Computed values

Pd4Sr2GeAs3 (P-4m2, #115), neutral vacant palladium site (VPd) (site 1 of 3), 30-atom host supercell, chemical potentials taken from the elemental phases
functional: MACE-MPA-0 (machine-learned potential)
formation energy: 1.10 eV

Ti2NiAl (P4/mmm), neutral H interstitial, 32-atom cell, from the pure elements
functional: r2SCAN meta-GGA
formation energy: -0.37 eV